Crystal & Case & Method & Remark & Result \\
\hline
the reaction Mo((CH3)3CN)2(N(CH3)2)* → Mo((CH3)3CN)2* + N(CH3)2* on Mo(111) & - & r2SCAN+rVV10//rev-vdW-DF2 & this method puts whole depositions too far uphill & reaction energy (each species adsorbed separately) -1.09 eV \\
amorphous Si$_{3}$N$_{4}$ film surface with NH$_{2}$ and NH site densities of 4.3 and 4.3 nm⁻², respectively & reaction MeSO3H → O3SMe* + H* (by O-H scission, opening one of the surface's Si-N bonds; MeSO3H = methanesulfonic acid), surface cell area 1.16 nm² & rev-vdW-DF2//r2SCAN+rVV10 & not checked against measurements; its edge-sharing tetrahedra may be unusually reactive; one patch of a glass that a learned potential made; the slab has a lower form & reaction energy (from the separated reactants to the adsorbed products) -1.20 eV \\
Ti(NH$_{3}$)Cl$_{4}$* → Ti(HCl)(NH$_{2}$)Cl$_{3}$* on N/Ti-terminated TiN(100) & - & optB88-vdW//rev-vdW-DF2 & this method puts whole depositions too far uphill & reaction energy (each species adsorbed separately) 1.40 eV \\
bare copper(111) & reaction [C2H5O]* + Hf(OtBu)4 → OtBu* + [C2H5O]Hf(OtBu)3 (Hf(OtBu)4 = tetrakis(tert-butoxo)hafnium) at a full inhibitor layer of ethanol (bound by EtOH → C2H5O* + ½ H2; 4.7 per nm²), less one molecule per cell,, surface cell area 1.48 nm² & r2SCAN+rVV10 & not checked against measurements & reaction energy (from the separated reactants to the adsorbed products) -1.02 eV; reaction energy (from the separated reactants to the separated products) 0.03 eV \\
CoH(PF$_{3}$)$_{2}$(ads) → Co(PF$_{3}$)$_{2}$(ads) + H(ads) on Si-terminated CoSi$_{2}$(111) & - & rev-vdW-DF2 & this method puts whole depositions too far uphill & reaction energy (each species adsorbed separately) -0.34 eV \\
Al(C$_{2}$H$_{5}$)$_{2}$F(ads) → Al(C$_{2}$H$_{5}$)$_{2}$(ads) + F(ads) on Al-terminated RuAl(100) & - & RPBE//rev-vdW-DF2 & this method puts whole depositions too far uphill & reaction energy (each species adsorbed separately) 0.61 eV \\
CO$_{2}$(a) → CO(a) + O(a) on the Ru(10$\bar{1}$1) facet & - & RPBE//rev-vdW-DF2 & not checked against measurements & reaction energy (each species adsorbed separately) -1.40 eV \\
the reaction AlF2* → AlF* + F* on Al-terminated Al3Ti(110) & - & rev-vdW-DF2 & this method puts whole depositions too far uphill & reaction energy (each species adsorbed separately) 0.54 eV \\
W(110) with 0.9 Br/nm² on the terrace & etch step *WBr2 + *Br → WBr3(g) (the W is an adatom, and takes Br from the terrace), 1.13 nm² supercell & rev-vdW-DF2//r2SCAN+rVV10 & not checked against measurements & reaction energy (to the adsorbed products, before desorption) 1.06 eV \\
hydroxylated alpha-Al$_{2}$O$_{3}$ (0001) surface with 15.3 bridging OH groups per square nanometre & reaction O-H* + HfCl4 → O-HfCl3* + HCl (first ligand exchange), 1.37 nm² supercell & ωB97M-V//r2SCAN+rVV10 & not checked against measurements; other bonds change too & reaction energy (from the separated reactants to the separated products) -1.93 eV; reaction energy (from the separated reactants to the adsorbed products, before desorption) -2.50 eV; desorption energy of the gaseous product 0.57 eV \\
amorphous SiO2 with 4.1 OH per nm² & reaction MoOF4 → MoOF3* + F* at a full inhibitor layer of (dimethylamino)trimethylsilane (bound by SiMe3(NMe2) + H* → SiC3H9* + C2H7N; 2.8 per nm²), 1.45 nm² cell & rev-vdW-DF2//r2SCAN+rVV10 & not checked against measurements; a product has no bond to the surface, and might desorb; one patch of a glass that a learned potential made; the slab has a lower form & reaction energy (from the separated reactants to the adsorbed products) -0.38 eV \\
reaction Al(CH3CH(CH2)CH3)(CH2CHCH2)* → Al(CH3CH(CH2)CH3)* + CH2CHCH2* on Al/Co-terminated CoAl(110) & - & optB88-vdW//rev-vdW-DF2 & this method puts whole depositions too far uphill & reaction energy (each species adsorbed separately) -0.22 eV \\
reaction TaI* + H* → Ta* + HI* on N-terminated ε-TaN(10-11) & - & optB88-vdW//rev-vdW-DF2 & this method puts whole depositions too far uphill & reaction energy (each species adsorbed separately) 2.81 eV \\
*MoO$_{2}$(NH$_{3}$)Cl$_{2}$ → *MoO$_{2}$(HCl)(NH$_{2}$)Cl on β-Mo$_{2}$N(001) (Mo/N termination) & - & RPBE//rev-vdW-DF2 & this method puts whole depositions too far uphill & reaction energy (each species adsorbed separately) 1.23 eV \\
(2×1) Si(100) with H on every dimer atom, one each & etch step (*Si)2(*SiH)SiH + F2(g) → (*Si)2(*SiH)SiF + HF(g) (F2 replacing H), 1.18 nm² supercell & rev-vdW-DF2//r2SCAN+rVV10 & not checked against measurements & reaction energy (from the separated reactants to the separated products) -6.41 eV; reaction energy (from the separated reactants to the adsorbed products, before desorption) -6.75 eV; desorption energy of the gaseous product 0.34 eV \\
methyl-terminated OSG (SiCOH) with Me/Si ≈ 0.67 (Si$_{27}$C$_{18}$O$_{45}$H$_{54}$ cell) & reaction Si-CH3 + H2O → Si-OH + CH4 of one molecule with one Si-CH3 bond, a single 1.83 Å bond, picked for its low TS energy, between the attacked Si (bound to 3 O, 1 C) and the leaving C (bound to 3 H, 1 Si, angles to the bond 110°, 111°, 113°) & rev-vdW-DF2 on r2SCAN+rVV10 geometries & the same calculation in r2SCAN+rVV10 missed its lab check on reaction energies; the glass is a bond-switching model & reaction energy (from the free gas and the empty glass, with the by-product removed to the gas, negative if favourable) -1.20 eV \\
bond scission of adsorbed SiH$_{3}$SiH that gives SiH$_{3}$* and SiH* on the Si-terminated (10$\bar{1}$2) surface of NbSi$_{2}$ & - & RPBE//rev-vdW-DF2 & not checked against measurements & reaction energy (each species adsorbed separately) -0.37 eV \\
COOH(a) → CO$_{2}$(a) + H(a) on the Rh(211) facet & - & r2SCAN+rVV10//rev-vdW-DF2 & not checked against measurements; the slab's lower magnetic state isn't used & reaction energy (each species adsorbed separately) -0.45 eV \\
reaction Zr(Cp)* + H* → Zr* + CpH* on Si-terminated ZrSi2(021) (axes c < a < b) & - & optB88-vdW//rev-vdW-DF2 & this method puts whole depositions too far uphill & reaction energy (each species adsorbed separately) 1.96 eV \\
the reaction SiHOH* → SiOH* + H* on Si-terminated tetragonal WSi2(112) & - & r2SCAN+rVV10//rev-vdW-DF2 & not checked against measurements & reaction energy (each species adsorbed separately) -0.22 eV \\
the reaction CH3CH(CH)NC(CH3)NCH(CH2)CH3* + O* → CH3CH(CH)NC(CH3)NCH(CH)CH3* + OH* on Co(0001) & - & r2SCAN+rVV10//rev-vdW-DF2 & not checked against measurements; its magnetic state may differ from rev-vdW-DF2's & reaction energy (each species adsorbed separately) -0.28 eV \\
bare TiSi$_{2}$(001) in the C54 phase & reaction RuCpEt(CO)2 → C9H9O2Ru* + H* (by C-H scission; RuCpEt(CO)2 = dicarbonyl(cyclopentadienyl)(ethyl)ruthenium), surface cell area 1.57 nm² & RPBE//r2SCAN+rVV10 & not checked against measurements; the product is barely a minimum; the slab has a lower form & reaction energy (from the separated reactants to the adsorbed products) 0.60 eV \\
a-Ta$_{2}$O$_{5}$ (4.7 OH/nm²) & reaction O-H* + Hf(MeCp)2Me2 → O-Hf(MeCp)Me2* + MeCpH (Hf(MeCp)2Me2 = dimethylbis(methylcyclopentadienyl)hafnium), surface cell area 1.27 nm² & optB88-vdW//r2SCAN+rVV10 & not checked against measurements; one patch of a glass that a learned potential made; the slab has a lower form & reaction energy (from the separated reactants to the adsorbed products) -1.75 eV; reaction energy (from the separated reactants to the separated products) -0.93 eV; desorption energy of the gaseous product 0.82 eV \\
bare platinum(111) & reaction [C2H3O2]* + MoCl5 → Cl* + [C2H3O2]MoCl4* at a full inhibitor layer of acetic acid (bound by AcOH → C2H3O2* + ½ H2; 7.2 per nm²), surface cell area 1.67 nm² & rev-vdW-DF2//r2SCAN+rVV10 & not checked against measurements; a product has no bond to the surface, and might desorb & reaction energy (from the separated reactants to the adsorbed products) -1.22 eV \\